First-principles data

We ran r2SCAN meta-GGA on ZrMnFe4 (F-43m) and found that its volume is 13.8 A^3/atom. We ran r2SCAN meta-GGA on RbBa2Nb3O10 (P1) and found that its volume is 14.7 A^3/atom.